- NiZr3 (space group Cmcm, orthorhombic): HSE06 calculated band gap 0.00 eV
- Sc2BiO2 (space group I4/mmm): HSE12 calculated band gap 0.00 eV
- CaRb2Cl2I2 (100) surface (space group I4/mmm, tetragonal), slab thickness = 8.0 Å: PBEsol calculated band gap 3.58 eV
- ZnAuHf4C2 (11-20) surface (space group P-6m2, hexagonal), slab thickness = 8.1 Å: HSE12s calculated band gap 0.00 eV
- Zn7Ta6 (10-11) surface (space group R-3m, rhombohedral), slab thickness = 4.3 Å: r2SCAN+SOC calculated band gap 0.00 eV
- SnPd, (110) surface slab, t ≈ 10 Å, outermost Sn atoms replaced with Si: PBEsol calculated band gap 0.00 eV
- K2MgZrSe3S (space group Pm): MVS calculated band gap 1.47 eV
- gamma-silicon nitride (space group Fd-3m, cubic): r²SCAN calculated band gap 4.03 eV; vs experiment: band gap 4.8 eV (c (cubic))
- AlPd3Sc2 (10-10) surface (space group P-3m1, trigonal), slab thickness = 3.9 Å: r²SCAN calculated band gap 0.00 eV
- SrNi3Ge2 (space group P63/mmc), (10-10) surface, 6.9 Å film: HSE06 calculated band gap 0.00 eV
- TaCrC2 (110) surface (space group P4/mmm, tetragonal), slab thickness = 10.8 Å: LDA calculated band gap 0.00 eV
- RhCaSi (101) surface (space group P4/nmm, tetragonal), slab thickness = 14.0 Å: HSE06 calculated band gap 0.00 eV
- HfSn2SiO6 (space group R3, rhombohedral), two-dimensional crystal, 1 ML: rMS-RPBEl calculated band gap 4.08 eV
- RbCaCO3F (space group P-6m2), (11-20) surface, 7.7 Å film: r²SCAN calculated band gap 4.48 eV
- CdHg2Se3 (space group Cc): HISS calculated band gap 0.69 eV
- Ba4Zn4P2BiSbO2 (space group P1, triclinic): LAK calculated band gap 0.63 eV